r2SCAN meta-GGA gives Bi2Pd3O8 in C2/m an electron DOS mass mde of 1.1 m₀, a conduction band effective density of states Nc at 300 K of 2.7e+19 cm^-3, an energy distance to the next-lowest conduction band with the same spin orientation of 0.25 eV, an effective hole mass of 1.2 m₀, a hole DOS effective mass of 1.4 m₀ and an effective DOS Nv (T = 300 K) of 4.2e+19 cm^-3.
r2SCAN meta-GGA predicts that LaYMg6 in P-6m2 has a resistivity–mean free path product along the worst axis of 22.9 ×10⁻¹⁶ Ω m².
r2SCAN+U+rVV10 shifted to the HSE06 gap gives Fe(BF4)2 in C2/m a long-wavelength refractive index of 1.40, an optical dielectric constant of 1.97, a n(589 nm) of 1.41, an optical anisotropy Δn in the long-wavelength limit of 0.025, a birefringence (λ = 589 nm) of 0.026 and a constringence of 110.
r2SCAN meta-GGA predicts that Ca2LaNbO6 in Pc has a calculated band gap Eg of 3.99 eV.
r2SCAN+rVV10 gives Sn6P2Se3S in C2/m a S-site Vzz of -1.24 ×10²¹ V/m², an asymmetry parameter η of the S EFG tensor of 0.00, a S NQCC (absolute value) of 2.07 MHz and a position of the highest-frequency peak in the sulfur NQR spectrum of 1.04 MHz.
r2SCAN+U predicts that Cr2Ge2O7 in C2/m has a shear modulus μ of 69.0 GPa, a Young's modulus of 183 GPa, a Poisson's ratio of 0.33, a D_calc of 4.78 g/cm³, a hydrostatic bulk modulus of 174 GPa and an A^U of 0.53.
r2SCAN shifted to the HSE06 gap gives Ba4Ir3NbO12 in R-3m a long-wavelength refractive index of 2.66, an optical dielectric constant of 7.06, a n(589 nm) of 2.70, an optical anisotropy Δn in the long-wavelength limit of 0.854, a birefringence (λ = 589 nm) of 1.439 and an energy at which direct absorption first reaches 1 per micrometre of 1.67 eV.
r2SCAN meta-GGA gives Zr2TiPt in P4/mmm a shear modulus μ of 40.4 GPa, a Young's modulus of 110 GPa, a Poisson's ratio of 0.36, a D_calc of 9.12 g/cm³, a hydrostatic bulk modulus of 130 GPa and an A^U of 0.29.